Computed values

[DFT (r2SCAN)] TiN(100), initially bare, with N swapped for 3 F at 1.4 nm⁻², recoil ejection of TiF from the surface, kick along the outward normal to the group TiF as a whole, which has 4 Ti-N and 1 Ti-F bonds to the surface and whose Ti lies 1.79 Å below the highest atom, 0.71 nm² cell at 0 K: ⟨d(Ti-N)⟩ to the surface before the kick = 2.11 Å, Ti–F internuclear separation for the bond holding it to the surface before the recoil is applied = 2.30 Å, intra-group Ti-F bond length in the unkicked structure = 1.83 Å, initial net Bader charge of the group = 1.27 e, q(Ti) of the kicked atom (Bader partitioning, before recoil) = 1.96 e, mean partial charge from Bader analysis on the fluorine attached to it before momentum transfer = -0.86 e